DFT results

4H-SiC (P63mc), Rh on C's site, 4H polytype, quasi-cubic (k) C site, charge +1, no free-carrier scattering, averaged over directions; PBEsol (partly with r2SCAN force constants) + T-matrix and Boltzmann transport (remark: the same calculation in r2SCAN missed its lab check on dopants that give free carriers; the defect's scattering is probably a little low; from a small supercell, whose images affect the defect strongly); n_defect for a 10% reduction in κ_L at 300 K 1e+18 cm⁻³; n_defect for a 50% reduction in κ_L at 300 K 2.7e+19 cm⁻³